First-principles data

compound; symmetry; theory; result
cerium(III) zirconate pyrochlore; -; r²SCAN+U; "mean Ce Bader volume 17.6 Å^3; mean Zr Bader volume 10.1 Å^3; mean O Bader volume 14.3 Å^3"
NaEuP₄O₁₂; P2₁/c, monoclinic; r²SCAN shifted to the HSE06 gap; "threshold energy for direct absorption of 1 per micrometer 3.62 eV; calculated offset of the absorption onset above the band gap 0.02 eV; threshold energy for direct absorption of 10 per micrometer 4.51 eV; α_dir(589 nm) 0.00 per μm; ideal solar cell efficiency for a 0.5 μm thick absorber with direct absorption only 0.8 %"
ordered Pd₃Ga₀.₅Al₀.₅; Cmmm, orthorhombic; r2SCAN; enthalpy of formation -0.6 eV/atom
MgCr2V2S8; Imm2; r2SCAN; volume 19 A^3/atom